{"compound": "Au1 Cu1 Si2 Sr1", "space_group": "No. 119", "system": "uniaxially strained by +0.8% along [001]", "method": "LDA", "electronic DOS in a window of about ±0.2 eV centered on the Fermi energy [states/eV per atom]": 0.314}
{"compound": "C1 Hg1 N2", "space_group": "No. 14", "system": "-3% equibiaxial strain in (010)", "method": "rVV10", "E(ε) − E(0) [meV atom⁻¹]": 6.257, "direction-averaged in-plane stress σip (positive for tension) [GPa]": -2.212}